First-principles data

CaZrPbO5 in P-1 by r2SCAN => static ε$_{r}$ 31